monoclinic Au3InO6 (space group C2/m), temperature: 300
functional: r²SCAN
r2SCAN BTE lattice thermal conductivity along c at 300 K: 3.35 W/(m K)

monoclinic Na2InAlSn4 (space group P2_1), temperature: 300
functional: r2SCAN+rVV10
r2SCAN BTE lattice thermal conductivity along c at 300 K: 1.17 W/(m K)

orthorhombic Rb2PtSe2 (space group Immm), temperature: 300
functional: r2SCAN+rVV10
r2SCAN BTE lattice thermal conductivity along c at 300 K: 5.06 W/(m K)

monoclinic GaAsO4 (space group P2_1/c), temperature: 300
functional: r²SCAN
r2SCAN BTE lattice thermal conductivity along c at 300 K: 23.49 W/(m K)

hexagonal ScNb3O6 (space group P6_322), temperature: 300
functional: r²SCAN
r2SCAN BTE lattice thermal conductivity along c at 300 K: 11.65 W/(m K)

AlSiCN (space group P3m1), temperature: 300, grain: 20
functional: r²SCAN
r2SCAN BTE lattice thermal conductivity along c at 300 K: 234.64 W/(m K)

perovskite BaHfS3, temperature: 300
functional: r2SCAN+rVV10
r2SCAN BTE lattice thermal conductivity along c at 300 K: 1.73 W/(m K)

tetragonal BeSeO4 (space group I-4), temperature: 300
functional: r²SCAN
r2SCAN BTE lattice thermal conductivity along c at 300 K: 14.41 W/(m K)

tetragonal Al2GeTe (space group I-42d), temperature: 300
functional: r2SCAN+rVV10
r2SCAN BTE lattice thermal conductivity along c at 300 K: 21.21 W/(m K)

Rb2CdSnTe4 (space group I-42m), temperature: 300
functional: r2SCAN+rVV10
r2SCAN BTE lattice thermal conductivity along c at 300 K: 1.44 W/(m K)

orthorhombic LiCu2VS4 (space group P222), temperature: 300
functional: r²SCAN
r2SCAN BTE lattice thermal conductivity along c at 300 K: 8.67 W/(m K)

B3 ZnO, temperature: 300
functional: r²SCAN
r2SCAN BTE lattice thermal conductivity along c at 300 K: 52.95 W/(m K)
expt.: ZnO (P63mc): thermal conductivity = 54 W/(m K) (single crystal, along c, 300 K)

monoclinic Pt3HfO8 (space group P2/m), temperature: 300
functional: r²SCAN
r2SCAN BTE lattice thermal conductivity along c at 300 K: 34.36 W/(m K)

tetragonal Cd2GeSiP4 (space group I-4), temperature: 300
functional: r2SCAN+rVV10
r2SCAN BTE lattice thermal conductivity along c at 300 K: 12.04 W/(m K)

CuZnGePN4 (space group I-4), temperature: 300, grain: 20
functional: r²SCAN
r2SCAN BTE lattice thermal conductivity along c at 300 K: 16.58 W/(m K)

trigonal PtGe2O6 (space group P-31m), temperature: 300
functional: r²SCAN
r2SCAN BTE lattice thermal conductivity along c at 300 K: 51.31 W/(m K)
r2SCAN gain in phonon thermal conductivity at 300 K with all elements monoisotopic: 3.4 %